the gas-phase dissociative ionization e⁻ + InMe3 → InMe2 + CH3⁺ + 2 e⁻; r2SCAN-D4//ωB97X-D3(BJ) (remark: not checked against measurements); thermochemical reaction threshold ΔE(0 K) 12.57 eV
gas-phase DEA reaction GaCl(NH2)2 + e⁻ → Ga(NH2)2⁻ + Cl; CCSD(T)//ωB97X-D3(BJ) (remark: not checked against measurements); thermochemical reaction threshold ΔE(0 K) 3.10 eV
gas-phase ion-pair formation e⁻ + BCl2(NMe2) → BCl(NMe2)⁺ + Cl⁻ + e⁻; PBE0-D3(BJ)//ωB97X-D3(BJ) (remark: not checked against measurements); thermochemical reaction threshold ΔE(0 K) 8.05 eV
the gas-phase dissociative electron attachment e⁻ + ZrCp(NH2)2 → Zr(NH2)2 + Cp⁻; r2SCAN-D4//ωB97X-D3(BJ) (remark: not checked against measurements; a ground state's spin is unsure); thermochemical reaction threshold ΔE(0 K) 2.74 eV
gas-phase dissociative electron attachment e⁻ + Al(tBu) → Al⁻ + tBu; CCSD(T)//ωB97X-D3(BJ) (remark: not checked against measurements); thermochemical reaction threshold ΔE(0 K) 2.07 eV
the gas-phase dissociative electron attachment e⁻ + MgCl(OtBu) → MgCl + OtBu⁻; r2SCAN-D4//ωB97X-D3(BJ) (remark: not checked against measurements); thermochemical reaction threshold ΔE(0 K) 2.16 eV
gas-phase dipolar dissociation e⁻ + BI → B⁺ + I⁻ + e⁻; PBE0-D3(BJ)//ωB97X-D3(BJ) (remark: not checked against measurements); thermochemical reaction threshold ΔE(0 K) 9.15 eV
the gas-phase dissociative ionization e⁻ + GeH2I2 → GeHI2⁺ + H + 2 e⁻; PBE0-D3(BJ)//ωB97X-D3(BJ) (remark: not checked against measurements); thermochemical reaction threshold ΔE(0 K) 10.69 eV
the gas-phase dissociative ionization e⁻ + Mg(NH2)(NEtMe) → Mg(NEtMe) + NH2⁺ + 2 e⁻; CCSD(T)//ωB97X-D3(BJ) (remark: not checked against measurements); thermochemical reaction threshold ΔE(0 K) 14.78 eV
gas-phase dissociative ionization e⁻ + Hf(MeCp) → Hf + MeCp⁺ + 2 e⁻; CCSD(T)//ωB97X-D3(BJ) (remark: not checked against measurements; spin-contaminated; an atom's spin-orbit lowering may be too small; a ground state's spin is unsure); thermochemical reaction threshold ΔE(0 K) 12.42 eV
gas-phase DEA reaction ScCl2Br + e⁻ → ScCl2⁻ + Br; PBE0-D3(BJ)//ωB97X-D3(BJ) (remark: not checked against measurements); thermochemical reaction threshold ΔE(0 K) 3.05 eV
the gas-phase dissociative electron attachment e⁻ + CoBr → Co⁻ + Br; PBE0-D3(BJ)//ωB97X-D3(BJ) (remark: not checked against measurements; the double hybrid and the other functionals disagree); thermochemical reaction threshold ΔE(0 K) 2.52 eV